Calculated properties

We ran DFT-PBE on a (100) film of TiO2 (titanium dioxide) (approximately 9 Å thick) and found that its unit-cell edge length a is 2.965 Å, its b-axis lattice constant is 4.646 Å, its average nearest-neighbor distance ⟨d_NN⟩ is 1.856 Å and its separation of the outermost nuclei along the surface normal is 8.920 Å.

We ran PBE+D3(BJ) on Ga substituting for In (next to 1 In and 3 Se) in In2SeS (P63mc) (1 in 16) and found that its unit-cell edge length a is 3.930 Å, its lattice constant c is 16.37 Å, its ⟨d_NN⟩ (dopant site, 4-fold coordination) is 2.529 Å and its relative variation of the volume per atom is -1.034 %.

When Ge2SiSn (Pmm2, orthorhombic) is calculated with DFT-PBEsol, the unit-cell edge length a is 4.096 Å, the b-axis lattice constant is 4.145 Å and the lattice constant c is 5.846 Å.

When a Te-for-Sb substitution (Te_Sb) (site 2 of 6) in GaAl5Sb6 (gallium aluminum antimonide) (Cm, monoclinic) (5.56% Te substitution) is calculated with DFT-PBEsol, the unit-cell edge length a is 19.04 Å, the b-axis lattice constant is 4.352 Å, the lattice constant c is 8.763 Å, the ⟨d_NN⟩ (dopant site, 4-fold coordination) is 2.759 Å and the relative variation of the volume per atom is 0.659 %.

We ran DFT (r2SCAN) on a Sb-for-Ge substitution (Sb_Ge) (5-fold site) in LaRhGe3 (lanthanum rhodium germanide) (I4mm, tetragonal) (16.7% Sb substitution) and found that its unit-cell edge length a is 4.525 Å, its lattice constant c is 10.18 Å, its ⟨d_NN⟩ at the dopant site is 2.554 Å and its relative variation of the volume per atom is 5.093 %.

In experiments on Ir2P (Fm-3m), a = 5.546 Å (cubic). When Ir2P (diiridium phosphide) (Fm-3m, cubic) is calculated with DFT-PBE, the unit-cell edge length a is 5.590 Å.

We ran DFT-PBEsol on V substituting for Ti in rhombohedral BaTiO3 (R3m) (under +1% of biaxial strain in the (0001) plane, 1 in 7) and found that its unit-cell edge length a is 5.706 Å, its lattice constant c is 6.890 Å, its ⟨d_NN⟩ (dopant site, 3-fold coordination) is 1.857 Å and its relative variation of the volume per atom is -0.473 %.

We ran DFT-PBE on CrTiHfN3 (chromium titanium hafnium nitride) (Imm2, orthorhombic) and found that its unit-cell edge length a is 3.072 Å, its b-axis lattice constant is 4.366 Å and its lattice constant c is 9.132 Å.